DFT results

LDA gives gamma-indium(II) selenide (under uniaxial strain of -2.4% in the [112̄0] direction, other dimensions fixed) an E_strain of 3.765 meV atom⁻¹ and a uniaxial stress σ (positive in tension) of -1.827 GPa.

HSE06 predicts that chalcopyrite ZnGeSb2 (space group I-42d) (+3% biaxial strain in the (001) plane) has an E_strain of 14.12 meV atom⁻¹ and a direction-averaged in-plane stress σip (positive for tension) of 2.519 GPa.

PBEsol predicts that niobium(III) nitride (NbN) (space group I4₁md, tetragonal) (+2.4% biaxial strain in (001), no Poisson relaxation) has an E_strain of 31.51 meV atom⁻¹ and a direction-averaged in-plane stress σip (positive for tension) of 18.96 GPa.

optB88-vdW predicts that Zn₄MgSSe₄ (space group I4̄m2, tetragonal) (uniaxial strain ∥ [001]: -1%) has an E_strain of 0.316 meV atom⁻¹ and a uniaxial stress σ (positive in tension) of -0.428 GPa.

vdW-DF3-opt2 gives Ca₂AsPS₆ (space group R3, rhombohedral) (+1% biaxial strain in (0001), no Poisson relaxation) an E_strain of 1.282 meV atom⁻¹ and a direction-averaged in-plane stress σip (positive for tension) of 0.867 GPa.

r2SCAN+SOC predicts that AgInTe2O8 (space group C2/m) (-1.5% biaxial strain in the (001) plane) has an E_strain of 1.530 meV atom⁻¹ and a direction-averaged in-plane stress σip (positive for tension) of -1.025 GPa.

PET-OMat-S (machine-learned potential) predicts that PtRhWV (space group Pmmm, orthorhombic) (+1.5% shear, axes [100] and [001]) has an E_strain of 1.622 meV atom⁻¹ and a shear stress of 2.391 GPa.

r²SCAN gives Mg3Sb2 (space group P-3m1) (+1.5% uniaxial strain along [0001], other dimensions held) an E_strain of 1.546 meV atom⁻¹ and a uniaxial stress σ (positive in tension) of 1.258 GPa.

Hartree-Fock gives ZrHgCu₂Se₂Te₂ (space group Fmm2, orthorhombic) (+1% (100) biaxial strain) an E_strain of 1.062 meV atom⁻¹ and a direction-averaged in-plane stress σip (positive for tension) of 0.526 GPa.

PBEsol predicts that K2TlAsCl6 (space group R3) (+1.6% biaxial strain in the (11-20) plane) has an E_strain of 1.000 meV atom⁻¹ and a direction-averaged in-plane stress σip (positive for tension) of 0.322 GPa.

HISS predicts that Pb₆S₅ (space group C2/m, monoclinic) (-1% (001) biaxial strain) has an E_strain of 0.916 meV atom⁻¹ and a direction-averaged in-plane stress σip (positive for tension) of -0.530 GPa.

PET-OMat-S (machine-learned potential) predicts that LiAgNaSb (space group P6₃mc, hexagonal) (+1% biaxial strain in (0001), no Poisson relaxation) has an E_strain of 1.137 meV atom⁻¹ and a direction-averaged in-plane stress σip (positive for tension) of 0.783 GPa.

PBEsol+D3 gives zinc-blende CdTe (space group F-43m) (-1.6% uniaxial strain along [110]) an E_strain of 1.029 meV atom⁻¹ and a uniaxial stress σ (positive in tension) of -0.606 GPa.

PBEsol predicts that cubic potassium metatantalate (+3.6% shear, axes [001] and [110]) has an E_strain of 5.106 meV atom⁻¹ and a shear stress of 3.592 GPa.

r²SCAN gives hawleyite (cadmium monosulfide) (+1% (110) biaxial strain) an E_strain of 1.205 meV atom⁻¹ and a direction-averaged in-plane stress σip (positive for tension) of 0.896 GPa.

r²SCAN gives TiNaKF₆ (space group P312, trigonal) (+3% (101̄0) biaxial strain) an E_strain of 3.109 meV atom⁻¹ and a direction-averaged in-plane stress σip (positive for tension) of 0.989 GPa.

PET-OMat-S (machine-learned potential) predicts that AlNiCo₂ (space group P4/mmm, tetragonal) (uniaxial strain ∥ [110]: -1%) has an E_strain of 0.673 meV atom⁻¹ and a uniaxial stress σ (positive in tension) of -1.985 GPa.

MACE-MPA-0 (machine-learned potential) predicts that GaInSc₂O₆ (space group P3̄m1, trigonal) (uniaxial strain ∥ [0001]: -3%) has an E_strain of 7.374 meV atom⁻¹ and a uniaxial stress σ (positive in tension) of -6.252 GPa.

r2SCAN+rVV10 predicts that Sr3Sc2O6 (space group I4/mmm) (+2.4% biaxial strain in the (001) plane, other dimensions held) has an E_strain of 14.79 meV atom⁻¹ and a direction-averaged in-plane stress σip (positive for tension) of 6.271 GPa.

PBEsol gives Ruddlesden-Popper distrontium titanate (+1% (110) biaxial strain) an E_strain of 2.056 meV atom⁻¹ and a direction-averaged in-plane stress σip (positive for tension) of 2.635 GPa.

PET-OMAD-S (machine-learned potential) predicts that AlGa₂PAs₂ (space group I4̄m2, tetragonal) (+0.8% (001) biaxial strain) has an E_strain of 0.876 meV atom⁻¹ and a direction-averaged in-plane stress σip (positive for tension) of 0.796 GPa.

PET-MAD-S 1.6 (machine-learned potential) predicts that ZrCoBi (space group F-43m) (+2% uniaxial strain along [110], other dimensions held) has an E_strain of 4.869 meV atom⁻¹ and a uniaxial stress σ (positive in tension) of 3.903 GPa.

TM gives KGaSnS4 (space group I-4) (+0.75% biaxial strain in the (001) plane) an E_strain of 0.332 meV atom⁻¹ and a direction-averaged in-plane stress σip (positive for tension) of 0.357 GPa.

PET-MAD-S 1.6 (machine-learned potential) predicts that Cu2ZnSiS2Te2 (space group C2) (-1.5% biaxial strain in the (001) plane) has an E_strain of 3.237 meV atom⁻¹ and a direction-averaged in-plane stress σip (positive for tension) of -1.609 GPa.

r²SCAN gives CaSnO3 (space group R-3) (-1% uniaxial strain along [11-20]) an E_strain of 0.708 meV atom⁻¹ and a uniaxial stress σ (positive in tension) of -1.680 GPa.

r²SCAN gives Pb2AlNbO6 (space group Fm-3m) (+1.2% shear strain between [001] and [110]) an E_strain of 0.625 meV atom⁻¹ and a shear stress of 1.383 GPa.

r2SCAN+D3(BJ) predicts that zinc-blende gallium mononitride (-3% biaxial strain in (110), no Poisson relaxation) has an E_strain of 33.55 meV atom⁻¹ and a direction-averaged in-plane stress σip (positive for tension) of -16.59 GPa.

r²SCAN gives CdSnZn2Te4 (space group I-4) (+0.75% uniaxial strain along [001]) an E_strain of 0.102 meV atom⁻¹ and a uniaxial stress σ (positive in tension) of 0.130 GPa.

PBEsol gives PdCaF₆ (space group Fm3̄m, cubic) (+3% biaxial strain in (111), no Poisson relaxation) an E_strain of 11.28 meV atom⁻¹ and a direction-averaged in-plane stress σip (positive for tension) of 3.175 GPa.

r²SCAN predicts that AlSb (space group F-43m) (+2.4% biaxial strain in the (110) plane, other dimensions held) has an E_strain of 13.77 meV atom⁻¹ and a direction-averaged in-plane stress σip (positive for tension) of 2.951 GPa.

PBEsol gives Cd5STe4 (space group R3m) (-1.6% uniaxial strain along [1-100]) an E_strain of 1.041 meV atom⁻¹ and a uniaxial stress σ (positive in tension) of -0.644 GPa.

PBEsol gives InAg₂ (space group Cmcm, orthorhombic) (+1.5% (001) biaxial strain) (remark: doubtful) an E_strain of 3.334 meV atom⁻¹.